Computed values

| Formula | Space group | Case | Functional | Remark | Result | experiment |
|---|---|---|---|---|---|---|
| Al5PAs2Sb2 | Cm | neutral Sb-on-Al antisite (next to 3 As and 1 Sb), 30-atom cell | r2SCAN | - | calculated widest gap near the Fermi level 0.471 eV; calculated gap between filled and empty levels 0.359 eV | - |
| Zn₃S₂Se | P3m1, trigonal | neutral sulfur monovacancy (V_{S}) (site 2 of 4), 36 atoms/cell | PBEsol | - | calculated widest gap near the Fermi level 1.425 eV; calculated gap between filled and empty levels 1.425 eV | - |
| GeHf₅N₈ | Pm, monoclinic | carbon atom occupying a nitrogen lattice site (C_{N}) (site 4 of 8), dopant: C, 12.5% | PBEsol | - | calculated widest gap near the Fermi level 0.857 eV; calculated gap between filled and empty levels 0.701 eV | - |
| ferroelectric LiNbO3 | R3c | neutral Nb vacancy, 40-atom cell | HSE06 | doubtful: the run may have ended in a false, metastable or unconverged electronic or spin state | calculated widest gap near the Fermi level 1.627 eV; calculated gap between filled and empty levels 0.118 eV; net spin moment of the cell 1 μB; largest spin moment on one atom 0.532 μB | undoped LiNbO3 (trigonal, R3c): band gap = 4.0 eV |
| Ga₃Al₃P₄Sb₂ | Pmm2, orthorhombic | tellurium atom occupying an antimony lattice site (Te_{Sb}) (next to 4 Ga), site fraction 1/4 | PBEsol | - | calculated widest gap near the Fermi level 0.597 eV; calculated gap between filled and empty levels 0.000 eV | - |
| Ga6P5As | Pm | Ge substituting for Ga (site 5 of 6), 8.33% Ge | LDA | - | calculated widest gap near the Fermi level 0.557 eV; calculated gap between filled and empty levels 0.000 eV | - |
| ScInAl₂O₆ (scandium indium aluminum oxide) | P3̄m1, trigonal | neutral oxygen monovacancy (V_{O}) (site 1 of 3), 30 atoms/cell | PBE | - | calculated widest gap near the Fermi level 2.116 eV; calculated gap between filled and empty levels 0.431 eV | - |
| Ge₃SiO₈ | P2/m, monoclinic | - | HSEsol | - | calculated widest gap near the Fermi level 3.727 eV; calculated gap between filled and empty levels 3.727 eV | - |